DFT results

## magnesium oxide
rigid-ion Morse (force field) results
bulk elastic modulus: 169 GPa
measured: bulk modulus 160 GPa (periclase, isothermal)